When the (11-20) facet of lithium barium silver phosphide (LiBa2AgP2) (P-6m2) (8.9 Å slab) is calculated with WC (remark: doubtful: it includes the strain energy of another functional's geometry), the surface energy is 0.77 J/m².